| Crystal | Space group | Case | Functional | Remark | Formation energy [eV] |
|---|---|---|---|---|---|
| Nb2MoSi2 | P4/mbm | neutral Nb-on-Mo antisite, 30-atom cell, from the pure elements | MS0 | doubtful: it includes the strain energy of another functional's geometry | -0.52 |
| Ti2VRuO6 | No. 146 | neutral Ti-on-Ru antisite (Ti_Ru), 40-site supercell, all Δμ = 0 relative to the elemental phases | DFT (r2SCAN) | - | -5.20 |
| V2Pt3Se5Te5 | No. 1 | neutral interstitial Pt (Pt_i), 30-site supercell, all Δμ = 0 relative to the elemental phases | MACE-MPA-0 (machine-learned potential) | doubtful: it includes the strain energy of another functional's geometry | 1.05 |
| La6Ge2Te3S | No. 2 | neutral La vacancy defect (Vac_La) (next to 3 Ge and 3 Te), 36-site supercell, all Δμ = 0 relative to the elemental phases | SevenNet-l3i5 (machine-learned potential) | - | 3.28 |
| HfGe3Si2N8 | No. 160 | neutral Ge vacancy defect (Vac_Ge), 28-site supercell, all Δμ = 0 relative to the elemental phases | r2SCAN+SOC | doubtful: it includes the strain energy of another functional's geometry | 4.37 |
| YPdAs2 | No. 12 | neutral interstitial H atom (H_i), 32-site supercell, all Δμ = 0 relative to the elemental phases | DFT (PBEsol) | doubtful: it relaxed to a cell whose proportions differ from the given one's by over 8% | 0.46 |
| SrZn4Ge3 | No. 123 | neutral interstitial Zn (Zn_i), 32-site supercell, all Δμ = 0 relative to the elemental phases | PET-MAD-S 1.6 (machine-learned potential) | - | 1.36 |
| Zr5Sn3S | No. 193 | neutral Sn vacancy defect (Vac_Sn), 36-site supercell, all Δμ = 0 relative to the elemental phases | OFR2 | doubtful: it includes the strain energy of another functional's geometry | 3.83 |